{"formula": "NiCl* on Al/Ni-terminated NiAl(110) precovered with 7.5 AlCl/nm²", "case": "0.94 nm² surface supercell", "xc": "r2SCAN+rVV10//rev-vdW-DF2", "remark": "the same calculation in rev-vdW-DF2 missed its lab check on clean surfaces; the layer rearranges into a higher form than its reference, and a lower one may exist", "formation energy with Ni(s), HCl(g) and H2(g) as reference states [eV]": 0.25, "change in adsorbate binding energy from the clean surface (positive = weakened, negative = strengthened) [eV]": 0.64}
{"formula": "Si(CH3)(OH) on Mo(110)", "xc": "r2SCAN+rVV10//rev-vdW-DF2", "remark": "the same calculation in rev-vdW-DF2 missed its lab check", "ΔE_form (ref. CH4(g), SiH4(g), H2O(g), H2(g)) [eV]": -2.21}